{"formula": "cadmium monoxide", "sg": "No. 176", "case": "(0001)-oriented surface, slab thickness = 3.7 Å", "xc": "DFT (PBEsol)", "ionization potential (IP) [eV]": 6.15}